Calculated properties

According to transition-state theory on PBE0-D3(BJ), the gas-phase reaction TiI4 + SiH4 → TiHI3 + SiH3I (remark: not checked against measurements; the saddle lies below the separated products) has a log10 of the effective first-order rate constant in s⁻¹ for 100 Pa of coreactant at 200 °C of -7.2, a log10 of the effective first-order rate constant in s⁻¹ for 100 Pa of coreactant at 300 °C of -5.4 and a log10 of the effective first-order rate constant in s⁻¹ for 100 Pa of coreactant at 400 °C of -4.1.

At the transition-state theory on CCSD(T)//PBE0-D3(BJ) level, the gas-phase reaction AsH2(tBu) + NH3 → AsH(tBu)(NH2) + H2 (remark: not checked against measurements; the barrier from the reactants' complex may be much higher) shows a log10 of the effective first-order rate constant in s⁻¹ for 100 Pa of coreactant at 200 °C of -24.4, a log10 of the effective first-order rate constant in s⁻¹ for 100 Pa of coreactant at 300 °C of -19.8 and a log10 of the effective first-order rate constant in s⁻¹ for 100 Pa of coreactant at 400 °C of -16.5.

At the transition-state theory on ωB97M-V//PBE0-D3(BJ) level, the gas-phase reaction RhCp(CO)2 + H2 → RhH(CO)2 + CpH (remark: not checked against measurements; the saddle lies below the separated products; oxidative addition wasn't searched) shows a log10 of the effective first-order rate constant in s⁻¹ for 100 Pa of coreactant at 200 °C of -12.9, a log10 of the effective first-order rate constant in s⁻¹ for 100 Pa of coreactant at 300 °C of -10.0 and a log10 of the effective first-order rate constant in s⁻¹ for 100 Pa of coreactant at 400 °C of -7.9.

According to transition-state theory on PBE0-D3(BJ), the gas-phase reaction AlMe2(OiPr) + HF → AlMeF(OiPr) + CH4 (remark: not checked against measurements; the reactants first form a complex; the barrier from the reactants' complex may be much higher) has a log10 of the effective first-order rate constant in s⁻¹ for 100 Pa of coreactant at 200 °C of 5.0, a log10 of the effective first-order rate constant in s⁻¹ for 100 Pa of coreactant at 300 °C of 4.6 and a log10 of the effective first-order rate constant in s⁻¹ for 100 Pa of coreactant at 400 °C of 4.3.

At the transition-state theory on ωB97M-V//PBE0-D3(BJ) level, the gas-phase reaction TiCp(OMe)3 + H2O → Ti(OH)(OMe)3 + CpH (remark: not checked against measurements; the barrier from the reactants' complex may be much higher) shows a log10 of the effective first-order rate constant in s⁻¹ for 100 Pa of coreactant at 200 °C of -7.2, a log10 of the effective first-order rate constant in s⁻¹ for 100 Pa of coreactant at 300 °C of -5.6 and a log10 of the effective first-order rate constant in s⁻¹ for 100 Pa of coreactant at 400 °C of -4.4.

According to transition-state theory on r2SCAN-D4//PBE0-D3(BJ), the gas-phase reaction GeCl4 + HF → GeFCl3 + HCl (remark: not checked against measurements; the barrier from the reactants' complex may be much higher) has a log10 of the effective first-order rate constant in s⁻¹ for 100 Pa of coreactant at 200 °C of -7.2, a log10 of the effective first-order rate constant in s⁻¹ for 100 Pa of coreactant at 300 °C of -5.4 and a log10 of the effective first-order rate constant in s⁻¹ for 100 Pa of coreactant at 400 °C of -4.1.

According to transition-state theory on PBE0-D3(BJ), the gas-phase reaction PCl3 + HF → PFCl2 + HCl (remark: not checked against measurements; the barrier from the reactants' complex may be much higher) has a log10 of the effective first-order rate constant in s⁻¹ for 100 Pa of coreactant at 200 °C of -11.7, a log10 of the effective first-order rate constant in s⁻¹ for 100 Pa of coreactant at 300 °C of -9.1 and a log10 of the effective first-order rate constant in s⁻¹ for 100 Pa of coreactant at 400 °C of -7.2.

According to transition-state theory on ωB97M-V//PBE0-D3(BJ), the gas-phase reaction ZrH4 + NH3 → ZrH3(NH2) + H2 (remark: not checked against measurements; the reactants first form a complex; the barrier from the reactants' complex may be much higher) has a log10 of the effective first-order rate constant in s⁻¹ for 100 Pa of coreactant at 200 °C of 6.1, a log10 of the effective first-order rate constant in s⁻¹ for 100 Pa of coreactant at 300 °C of 5.7 and a log10 of the effective first-order rate constant in s⁻¹ for 100 Pa of coreactant at 400 °C of 5.5.